LaZn2Si2 (P4/mmm, no. 123), same cell size and shape as Mg2LaSi2; HSE06 hybrid DFT; DOS within ~0.2 eV of EF: 0.232 states/eV per atom
Al4N2AsSb (P3m1), at 20 GPa; DFT-LDA; DOS within ~0.2 eV of EF: 0.240 states/eV per atom
Zr2OF5 (I4/mmm, no. 139); BEEF-vdW; DOS within ~0.2 eV of EF: 0.529 states/eV per atom
Co2NiTi (P4/mmm, no. 123), at a pressure of 2.5 GPa; rMS-RPBEl; DOS within ~0.2 eV of EF: 0.557 states/eV per atom; mean Fermi speed: 3.022 10⁵ m/s; spin polarization P close to the Fermi level: -82.83 %; maximum site-projected spin moment: 1.199 Bohr magnetons
FeCo2PtN (P4/mmm), at 6 GPa; DFT-LDA; DOS within ~0.2 eV of EF: 0.967 states/eV per atom; spin polarization P close to the Fermi level: -45.35 %; maximum site-projected spin moment: 2.399 Bohr magnetons
Rh7Au (Fm-3m, no. 225), +2.4% uniaxial deformation along [110]; DFT (PBEsol); DOS within ~0.2 eV of EF: 1.653 states/eV per atom; E_strain: 8.123 meV per atom; stress along the uniaxial loading direction (positive for tension): 7.439 GPa
YB6 (Pm-3m, no. 221), +3% uniaxial deformation along [111]; DFT-LDA; DOS within ~0.2 eV of EF: 0.120 states/eV per atom
Ga2Zn2YCa (P-3m1, no. 164); MS1; DOS within ~0.2 eV of EF: 0.385 states/eV per atom
NbIrGa5 (P4/mmm); DFT-LDA; DOS within ~0.2 eV of EF: 0.476 states/eV per atom
Mo5Nb2 (C2/m, no. 12); r2SCAN meta-GGA; DOS within ~0.2 eV of EF: 0.497 states/eV per atom
MoTa4Hf (Amm2, no. 38); AM05; DOS within ~0.2 eV of EF: 1.332 states/eV per atom
Ag5Cu3 (P2/m); HSE06 hybrid DFT; DOS within ~0.2 eV of EF: 0.226 states/eV per atom